cubic copper (Cu) (Fm-3m), gold as a solute on the (100) face, substitutional Au on a mid-terrace top-layer Cu site of unreconstructed vicinal (9 -1 1), 11.4 Å wide terraces, one Au every 7.6 Å along the [011] step direction by GGA-PBEsol (remark: converged only to about 0.04 eV) => change in work function (Φ − Φ_clean) 0.06 eV